crystal & symmetry & case & method & remark & mean electron effective mass [electron masses] \\
\hline
orthorhombic NaCN$_4$H$_3$O & Pmma, no. 51 & - & DFT-r2SCAN & - & 2.28 \\
orthorhombic potassium niobium oxide & Amm2, no. 38 & - & HSEsol & - & 0.52 \\
Mg2Nb2O7 & C2/m & - & r²SCAN+rVV10 & - & 1.95 \\
trigonal MnPbTeO$_6$ & P312, no. 149 & - & r²SCAN+rVV10 & not the ground state; doubtful & 0.91 \\
monoclinic Nb$_2$Sn$_3$S$_6$Se$_4$ & Cm, no. 8 & - & TASK & doubtful: the gap is so narrow that the bands may be inverted & 0.54 \\
cubic BaMgGe & P2$_1$3, no. 198 & - & vdW-DF-C09 & - & 0.21 \\
monoclinic Gd$_3$YSc$_4$O$_{12}$ & Pm, no. 6 & - & DFT-r2SCAN & - & 2.36 \\
monoclinic Tl$_4$C$_2$SeS$_5$ & C2, no. 5 & - & DFT-PBEsol & doubtful & 0.75 \\
Sc2S2BrI & Pmm2 & - & GLLB-SC & doubtful & 0.85 \\
monoclinic Ge$_4$N$_4$SO & Cm, no. 8 & - & AK13 & - & 0.36 \\
rhombohedral Zn$_2$HfGeO$_6$ & R3, no. 146 & - & HSEsol & - & 0.34 \\
tetragonal BeCu$_2$I$_4$ & I$\bar{4}$2m, no. 121 & - & DFT-PBEsol & - & 0.23 \\
tetragonal hafnium germanate & P$\bar{4}$2$_1$m, no. 113 & - & DFT (LDA) & - & 0.43 \\
monoclinic InGa$_3$Se$_3$S & Pm, no. 6 & - & HSE06+D3 & - & 0.17 \\
monoclinic Na$_2$AgTl$_3$S$_6$ & C2/m, no. 12 & - & DFT-r2SCAN & - & 0.57 \\
tetragonal ScAl$_3$As$_4$S$_{16}$ & I$\bar{4}$, no. 82 & - & DFT-r2SCAN & - & 0.76 \\
FrK2NbO4 & I-42m & - & DFT-r2SCAN & - & 0.52 \\
monoclinic InRhF$_6$ & C2/m, no. 12 & free-standing 2D crystal, 1-layer & r²SCAN+D3(BJ) & - & 1.54 \\
orthorhombic Cs$_2$CdPb & Cmcm, no. 63 & - & DFT-PBEsol & doubtful: the gap is so narrow that the bands may be inverted & 0.37 \\
cubic strontium nitride fluoride & Fd$\bar{3}$m, no. 227 & - & DFT-r2SCAN & - & 0.39 \\
monoclinic HgZn$_2$Se$_3$ & Cc, no. 9 & - & OFR2 & - & 0.05 \\
monoclinic silver antimony sulfide & P2/c, no. 13 & - & mTASK & - & 0.39 \\
Fe2HfF8 & I-42m & - & DFT-r2SCAN & - & 2.99 \\
cubic SrCaSi & F$\bar{4}$3m, no. 216 & - & vdW-DF-C09 & - & 1.33 \\